Simulation summary

gas-phase reaction TeH(iPr) → Te + C3H8
functional: ωB97M(2)//PBE0-D3(BJ)
remark: not checked against measurements; the products need a change of spin
one-step enthalpic barrier at 298 K: 156.0 kJ/mol